Computed values

r²SCAN+rVV10 run on defect chalcopyrite ZnAl2Te4 finished: crystal density = 4.91 g cm⁻³, signed distance to the hull of all other phases (positive above) = -24 meV/atom, cohesive energy Ec = 3.29 eV atom⁻¹; vs experiment: density 4.95 g/cm³ (defect chalcopyrite, structure uncertain)
hybrid DFT (HSE06) run on Cd5Se4S in P3m1, no. 156 finished: calculated Eg = 1.6 eV
DFT (r2SCAN) run on VMnP in Pnma, no. 62 finished: modulus of rigidity = 115 GPa, Young's modulus of elasticity = 284 GPa
DFT (r2SCAN) run on Cr3S4-type FeTi2S4 finished: largest local moment = 3.05 μ_B, μ0M = 0.21 T, Fermi-level spin polarization magnitude = 65 %, E(lowest non-FM order) − E(FM) = 9 meV per magnetic atom
hybrid DFT (HSE06) run on Fe2SiO4 spinel finished: calculated lowest direct bandgap = 3.21 eV, crystal density = 4.85 g cm⁻³, signed distance to the hull of all other phases (positive above) = 27 meV/atom; vs experiment: density 4.85 g/cm³ (spinel)
DFT (r2SCAN) run on DyNiGe in Pnma, no. 62 finished: crystal density = 9.32 g cm⁻³, signed distance to the hull of all other phases (positive above) = -38 meV/atom, DOS at the Fermi level = 0.55 per eV per atom
r²SCAN+U run on CuMn2F9 in P-3m1 finished: largest local moment = 3.08 μ_B, μ0M = 0.43 T, Fermi-level spin polarization magnitude = 100 %, E(lowest non-FM order) − E(FM) = 15 meV per magnetic atom
r²SCAN+U run on MgCo2Mn2O8 in Imm2, no. 44 finished: modulus of rigidity = 74 GPa, Young's modulus of elasticity = 191 GPa
r²SCAN+rVV10 run on VBO4 in I-4, no. 82 finished: modulus of rigidity = 26 GPa, Young's modulus of elasticity = 55 GPa
DFT (r2SCAN) run on Pd3Cu5 in Cmmm finished: volume per atom = 13 A^3/atom
PBEsol+DMFT at 600 K with a fixed double counting, paramagnetic run on delta-Ni3Sb finished: gap in the paramagnetic DMFT spectral function = 0.0 eV, DMFT quasiparticle mass enhancement m*/mb = 1.47, γ_DMFT per f.u. = 9.8 mJ/(mol K²), max. local √⟨m_z²⟩ (DMFT) = 0.97 μ_B, largest persistent on-site moment along one axis in the paramagnetic DMFT solution = 0.09 μ_B
hybrid DFT (HSE06) run on LiAgGaF5 in C2/c, no. 15 finished: calculated lowest direct bandgap = 4.64 eV